Formula  Symmetry  Case  Theory  Remark  Result
HfTiN2  C2  Bi substituting for Hf (site 3 of 3), 11.1% Bi  GGA-PBE  -  density of states within about 0.4 eV of the Fermi energy 0.404 states/eV per atom
PtCuAl4  I422, tetragonal  Cd_Al defect, 1 in every 16 substituted  RPBE  -  density of states within about 0.4 eV of the Fermi energy 0.372 states/eV per atom
ordered NbWSe3.5Te0.5  Cm, monoclinic  -  PBE+D3(BJ)  doubtful  density of states within about 0.4 eV of the Fermi energy 0.466 states/eV per atom
Ba2FeNbO6  P4/mmm, tetragonal  Cu_i× defect, supercell of 30 atoms  r²SCAN  not the ground state  density of states within about 0.4 eV of the Fermi energy 0.171 states/eV per atom; degree of spin polarisation around EF -55.96 %; net spin magnetization integrated over the cell 13.61 μ_B; largest local magnetic moment (spin contribution) 3.683 μ_B
SnSi4C3Ge2  Cm, monoclinic  Li_i× defect, supercell of 30 atoms  GGA-PBEsol  -  density of states within about 0.4 eV of the Fermi energy 0.204 states/eV per atom
RuPt  R-3m, rhombohedral  +1% biaxial strain in the (0001) plane ({111} of the parent cubic lattice)  LDA  -  density of states within about 0.4 eV of the Fermi energy 1.295 states/eV per atom
Ce2YO3  P-3m1  Lu substituting for Y, 1 in 4  GGA-PBEsol  doubtful  density of states within about 0.4 eV of the Fermi energy 1.288 states/eV per atom
WAl12  Im-3, cubic  In_Al defect, 1 in every 24 substituted  r²SCAN  -  density of states within about 0.4 eV of the Fermi energy 0.310 states/eV per atom
La4BiSb  I4mm, tetragonal  As_Sb defect, 1 in every 5 substituted  r²SCAN  -  density of states within about 0.4 eV of the Fermi energy 1.072 states/eV per atom
lautite (CuAsS)  Pnma, orthorhombic  -  rev-vdW-DF2  -  density of states within about 0.4 eV of the Fermi energy 0.100 states/eV per atom
TiMoTe4  -  2D slab  LDA  -  density of states within about 0.4 eV of the Fermi energy 0.712 states/eV per atom
SnSi2Ge3  P3m1, trigonal  -  LDA  -  density of states within about 0.4 eV of the Fermi energy 0.079 states/eV per atom
MoTe2  P21/m, monoclinic  -  PBE+D3(BJ)  -  density of states within about 0.4 eV of the Fermi energy 0.371 states/eV per atom
Ta2C  P-31m, trigonal  -  GGA-PBEsol  -  density of states within about 0.4 eV of the Fermi energy 0.381 states/eV per atom; arithmetic mean of the Voigt and Reuss shear moduli 152.2 GPa; modulus of elasticity (Hill average) 387.6 GPa; c11 477.9 GPa; c12 190.3 GPa; c13 181.2 GPa
LaNiSi  I41md  Co substituting for Ni, under -1.5% of biaxial strain in the (001) plane (on the ordered crystal's own axes), 1 in 10  LDA  -  density of states within about 0.4 eV of the Fermi energy 0.803 states/eV per atom
ZrCoNiSi2  I-4m2  Sc substituting for Zr, 1 in 5  r²SCAN  -  density of states within about 0.4 eV of the Fermi energy 0.431 states/eV per atom; degree of spin polarisation around EF 7.97 %; largest local magnetic moment (spin contribution) 0.894 μ_B
Si4C3Ge  Amm2, orthorhombic  -  RPBE  -  density of states within about 0.4 eV of the Fermi energy 0.102 states/eV per atom
MnFePdNi5  Amm2, orthorhombic  -  GGA-PBEsol  -  density of states within about 0.4 eV of the Fermi energy 0.822 states/eV per atom; degree of spin polarisation around EF -29.00 %; largest local magnetic moment (spin contribution) 3.371 μ_B
RbBa3  P63/mmc, hexagonal  -  RPBE  -  density of states within about 0.4 eV of the Fermi energy 1.097 states/eV per atom; highest Γ-point phonon frequency of the simulation cell 81.40 cm-1
W3HfS8  P-6m2  -  vdW-DF2  -  density of states within about 0.4 eV of the Fermi energy 0.102 states/eV per atom
ordered Mg0.5Cd0.5HfRe2Fe2  P1, triclinic  -  GGA-PBEsol  -  density of states within about 0.4 eV of the Fermi energy 0.907 states/eV per atom; degree of spin polarisation around EF -2.81 %; largest local magnetic moment (spin contribution) 1.438 μ_B; energy relative to the composition-weighted average of MgHfRe2Fe2 and CdHfRe2Fe2 in their Pm forms -1.638 meV/atom
TaW2N3  P-6m2, hexagonal  -  r²SCAN  -  density of states within about 0.4 eV of the Fermi energy 0.445 states/eV per atom
Sn3Ge5CSi3  P3m1, trigonal  -  optB86b-vdW  -  density of states within about 0.4 eV of the Fermi energy 0.101 states/eV per atom
HfN  P63/mmc  -  GGA-PBEsol  -  density of states within about 0.4 eV of the Fermi energy 0.232 states/eV per atom